Calculated properties

Sr2CuGa3Al4 (P-4m2) was studied in r²SCAN (remark: metallic, and in good metals electrons carry most of the heat), where its bulk over shear modulus equals 2.03, its longitudinal sound speed equals 4.86 km/s, its transverse sound speed equals 2.65 km/s, its mean sound speed equals 2.96 km/s, its Debye temperature equals 322 K and its minimum lattice thermal conductivity equals 0.75 W/(m K). Within r²SCAN, YCu₂In (P6₃/mmc, no. 194) (remark: metallic, and in good metals electrons carry most of the heat) is found to have a bulk over shear modulus of 2.19, a longitudinal sound speed of 4.47 km/s, a transverse sound speed of 2.38 km/s, a mean sound speed of 2.66 km/s, a Debye temperature of 299 K and a minimum lattice thermal conductivity of 0.73 W/(m K). La₃WN₅ (I4/mcm, no. 140) was studied in r²SCAN, where its bulk over shear modulus equals 1.92, its longitudinal sound speed equals 5.27 km/s, its transverse sound speed equals 2.92 km/s, its mean sound speed equals 3.25 km/s, its Debye temperature equals 386 K and its minimum lattice thermal conductivity equals 0.98 W/(m K). InSb₂Se (P2₁/m, no. 11) was studied in r2SCAN+rVV10 (remark: metallic, and in good metals electrons carry most of the heat), where its bulk over shear modulus equals 1.81, its longitudinal sound speed equals 2.97 km/s, its transverse sound speed equals 1.68 km/s, its mean sound speed equals 1.87 km/s, its Debye temperature equals 182 K and its minimum lattice thermal conductivity equals 0.38 W/(m K). C₄H₁₄CdCl₄N₂ (P2₁/c, no. 14) was studied in r2SCAN+rVV10, where its bulk over shear modulus equals 2.67, its longitudinal sound speed equals 4.13 km/s, its transverse sound speed equals 2.06 km/s, its mean sound speed equals 2.31 km/s, its Debye temperature equals 315 K and its minimum lattice thermal conductivity equals 0.96 W/(m K). Within r²SCAN, Nb2RhIrGe2 (Pm) is found to have a bulk over shear modulus of 2.45, a longitudinal sound speed of 5.57 km/s, a transverse sound speed of 2.86 km/s, a mean sound speed of 3.20 km/s, a Debye temperature of 366 K and a minimum lattice thermal conductivity of 0.93 W/(m K). Within r²SCAN, Sr₂MgAu₃Ge₄ (P4̄m2, no. 115) (remark: metallic, and in good metals electrons carry most of the heat) is found to have a bulk over shear modulus of 2.61, a longitudinal sound speed of 3.66 km/s, a transverse sound speed of 1.85 km/s, a mean sound speed of 2.07 km/s, a Debye temperature of 221 K and a minimum lattice thermal conductivity of 0.53 W/(m K). Within r²SCAN, Sr₃Ga₄Sn₂ (C2/m, no. 12) (remark: metallic, and in good metals electrons carry most of the heat) is found to have a bulk over shear modulus of 1.29, a longitudinal sound speed of 4.20 km/s, a transverse sound speed of 2.60 km/s, a mean sound speed of 2.86 km/s, a Debye temperature of 282 K and a minimum lattice thermal conductivity of 0.57 W/(m K). Within r²SCAN, Ti₂Ta₄Al₃C₃ (C2/c, no. 15) (remark: metallic, and in good metals electrons carry most of the heat) is found to have a bulk over shear modulus of 1.38, a longitudinal sound speed of 6.31 km/s, a transverse sound speed of 3.84 km/s, a mean sound speed of 4.24 km/s, a Debye temperature of 522 K and a minimum lattice thermal conductivity of 1.3 W/(m K). C₁₂H₁₅NO₅ (P2₁, no. 4) was studied in r2SCAN+rVV10, where its bulk over shear modulus equals 2.65, its longitudinal sound speed equals 3.79 km/s, its transverse sound speed equals 1.90 km/s, its mean sound speed equals 2.13 km/s, its Debye temperature equals 314 K and its minimum lattice thermal conductivity equals 1.0 W/(m K). Hf₂ZrNiPd₃As₄ (Pm, no. 6) was studied in r²SCAN (remark: metallic, and in good metals electrons carry most of the heat), where its bulk over shear modulus equals 2.38, its longitudinal sound speed equals 4.73 km/s, its transverse sound speed equals 2.45 km/s, its mean sound speed equals 2.75 km/s, its Debye temperature equals 315 K and its minimum lattice thermal conductivity equals 0.79 W/(m K). Ba₂ZnF₆ (Cmce, no. 64) was studied in r²SCAN, where its bulk over shear modulus equals 2.38, its longitudinal sound speed equals 4.44 km/s, its transverse sound speed equals 2.30 km/s, its mean sound speed equals 2.58 km/s, its Debye temperature equals 311 K and its minimum lattice thermal conductivity equals 0.82 W/(m K). Within r²SCAN, NaMnP (P4/nmm) is found to have a bulk over shear modulus of 1.36, a longitudinal sound speed of 5.29 km/s, a transverse sound speed of 3.22 km/s, a mean sound speed of 3.56 km/s, a Debye temperature of 399 K and a minimum lattice thermal conductivity of 0.93 W/(m K). Within r²SCAN, Ca2CuP (Amm2) (remark: metallic, and in good metals electrons carry most of the heat) is found to have a bulk over shear modulus of 1.51, a longitudinal sound speed of 5.54 km/s, a transverse sound speed of 3.28 km/s, a mean sound speed of 3.64 km/s, a Debye temperature of 384 K and a minimum lattice thermal conductivity of 0.85 W/(m K). Within r²SCAN, V4MnRu (Cmmm) (remark: metallic, and in good metals electrons carry most of the heat) is found to have a bulk over shear modulus of 1.52, a longitudinal sound speed of 6.17 km/s, a transverse sound speed of 3.65 km/s, a mean sound speed of 4.04 km/s, a Debye temperature of 512 K and a minimum lattice thermal conductivity of 1.4 W/(m K). Within r²SCAN, K₃Si(NO₃)F₆ (P6₃/mmc, no. 194) is found to have a bulk over shear modulus of 1.85, a longitudinal sound speed of 4.03 km/s, a transverse sound speed of 2.26 km/s, a mean sound speed of 2.51 km/s, a Debye temperature of 312 K and a minimum lattice thermal conductivity of 0.83 W/(m K).